DFT results

compound & system & method & remark & result \\
\hline
amorphous TiO2 surface bearing 4.1 OH groups per nm² & reaction O-[C3H9Si]* + Ti(NMe2)4 → O-Ti(NMe2)3* + [C3H9Si]NMe2 (Ti(NMe2)4 = tetrakis(dimethylamido)titanium) at a full inhibitor layer of (dimethylamino)trimethylsilane (bound by SiMe3(NMe2) + H* → SiC3H9* + C2H7N; 3.4 per nm²), 1.46 nm² cell & r2SCAN+rVV10 & an unconfirmed saddle; one patch of a glass that a learned potential made & d(Si–N) of the reacting pair at the TS 2.09 Å; d(Ti–O) of the reacting pair at the TS 3.04 Å; d(Si–O) of the reacting pair at the TS 1.77 Å; d(Ti–N) of the reacting pair at the TS 2.09 Å \\
amorphous SiO2 surface bearing 4.1 OH groups per nm² & reaction O-[C8H11O2Si]* + HfCp(NMe2)3 → O-Hf(C5H5)(NMe2)2* + [C8H11O2Si]NMe2 (HfCp(NMe2)3 = (cyclopentadienyl)tris(dimethylamido)hafnium) at a full inhibitor layer of trimethoxy(phenyl)silane (bound by SiPh(OMe)3 + H* → SiC8H11O2* + CH4O; 2.1 per nm²), less one molecule per cell,, 1.45 nm² cell & r2SCAN+rVV10 & an unconfirmed saddle; one patch of a glass that a learned potential made; the reference layer relaxed to a lower form; the slab has a lower form & d(Si–N) of the reacting pair at the TS 1.85 Å; d(Hf–O) of the reacting pair at the TS 2.31 Å; d(Si–O) of the reacting pair at the TS 2.22 Å; d(Hf–N) of the reacting pair at the TS 2.31 Å \\
amorphous Ta2O5 surface bearing 4.7 OH groups per nm² & reaction O-[C5H13O2Si]* + Hf(NMe2)4 → O-Hf(NMe2)3* + [C5H13O2Si]NMe2 (Hf(NMe2)4 = tetrakis(dimethylamido)hafnium) at a full inhibitor layer of trimethoxy(propyl)silane (bound by Si(nPr)(OMe)3 + H* → SiC5H13O2* + CH4O; 1.6 per nm²), 1.27 nm² cell & r2SCAN+rVV10 & an unconfirmed saddle; one patch of a glass that a learned potential made; the slab has a lower form & d(Si–N) of the reacting pair at the TS 1.82 Å; d(Hf–O) of the reacting pair at the TS 2.40 Å; d(Si–O) of the reacting pair at the TS 2.29 Å; d(Hf–N) of the reacting pair at the TS 2.33 Å \\
pristine W(110) & reaction SiH3(NiPr2) → SiH3* + NiPr2* (SiH3(NiPr2) = (diisopropylamino)silane) at a full inhibitor layer of butanethiol (bound by BuSH → C4H9* + S* + ½ H2; 2.7 per nm²), 1.48 nm² cell & r2SCAN+rVV10 & an unconfirmed saddle; the inhibitors move aside, over an unknown barrier & d(Si–N) of the reacting pair at the TS 2.56 Å; d(Si–W) of the reacting pair at the TS 2.43 Å; d(N–W) of the reacting pair at the TS 2.17 Å \\
amorphous HfO2 surface bearing 6.7 OH groups per nm² & reaction O-[C3H9Si]* + Hf(NMe2)4 → O-Hf(NMe2)3* + [C3H9Si]NMe2 (Hf(NMe2)4 = tetrakis(dimethylamido)hafnium) at a full inhibitor layer of chlorotrimethylsilane (bound by SiMe3Cl + H* → SiC3H9* + HCl; 2.5 per nm²), 1.19 nm² cell & r2SCAN+rVV10 & an unconfirmed saddle; one patch of a glass that a learned potential made; other bonds change too & d(Si–N) of the reacting pair at the TS 2.38 Å; d(Hf–O) of the reacting pair at the TS 2.24 Å; d(Si–O) of the reacting pair at the TS 1.79 Å; d(Hf–N) of the reacting pair at the TS 2.10 Å \\